When Ti8Mo2NiPt (space group I4/mmm) is calculated with r2SCAN+rVV10 (remark: doubtful: the cell and its end members may not have kept one structure), the energy relative to the composition-weighted average of Ti<sub>4</sub>MoNi and Ti<sub>4</sub>MoPt in their P4/mmm forms is -4.576 meV atom⁻¹.